Computed values

Crystal & Case & Functional & Remark & Result \\
\hline
amorphous In-Ga-Zn-O (In:Ga:Zn = 5:1:3) & O atom (bonded to 4 In; to 3 In and 1 Zn without the defect; 3.92 Å from the defect) at an O vacancy holding two H (charge +2; as one H on metal and a hydroxyl; the missing O was bonded to 3 In and 1 Zn; nearest metals In at 2.1 Å, In at 2.1 Å, In at 2.6 Å, Zn at 2.7 Å and In at 3.6 Å) & r2SCAN meta-GGA & not checked against measurements; a learned potential made the glass; includes a lasting rearrangement of the glass; without the cell's charged background, about 0.2 eV higher per unit of positive charge; with the core hole its sign may differ & initial-state oxygen 1s core-electron binding energy minus its mean value in the film without defects 0.12 eV; initial-state contribution to the O 1s binding energy shift, referenced to the same atom with no defect present 0.42 eV \\
gas-phase dissociative electron attachment e⁻ + InHMe2 → InHMe + CH3⁻ & - & PBE0-D3(BJ)//ωB97X-D3(BJ) & not checked against measurements & thermodynamic threshold energy at 0 K 2.70 eV \\